According to transition-state theory on optB88-vdW//r²SCAN+rVV10, the reaction Hf(NMe2)4 → C8H23HfN4* + H* (by C-H scission; Hf(NMe2)4 = tetrakis(dimethylamido)hafnium) at a full inhibitor layer of acetylacetone (enol) (bound by Hacac → C5H7O2* + ½ H2; 2.5 per nm²), less one molecule per cell, on bare Ru(0001) (1.57 nm² cell, gas at 10 Pa) (remark: not checked against measurements; with estimated vibrations) has a log10 of the rate constant from the adsorbed state in s⁻¹ at 250 °C of 4.1.